Calculated properties

compound	space group	method	R at λ = 450 nm [%]	R at λ = 550 nm [%]	R at λ = 633 nm [%]	R at λ = 650 nm [%]
tetragonal Mn₃Ni₄Al	I4/mmm, #139	DFT (r2SCAN)	41	45	49	51
tetragonal ZrZnGe	P4/nmm, #129	DFT (r2SCAN)	54	49	47	47
cubic IrPtGe	F4̄3m, #216	DFT (r2SCAN)	54	59	59	59
TaH	Cccm	DFT (r2SCAN)	49	51	53	54
BaSr2Ag3	P4/mmm	DFT (r2SCAN)	53	40	35	35
orthorhombic CuGe₂P₃	Imm2, #44	DFT (r2SCAN)	45	43	43	42
cubic Ta₂Ru₆B	Fm3̄m, #225	DFT (r2SCAN)	64	58	52	51
tetragonal Ca₅PtAg₄	P4/mmm, #123	DFT (r2SCAN)	54	69	72	71
orthorhombic HfCu₆Al₆	Immm, #71	DFT (r2SCAN)	55	57	58	58
orthorhombic BiZr₄Te₃	Pmmn, #59	r²SCAN+rVV10	43	47	48	48
monoclinic PtAsTe₄	C2/m, #12	r²SCAN+rVV10	70	70	72	73
AlTeSe4	P2/m	r²SCAN+rVV10	40	38	36	35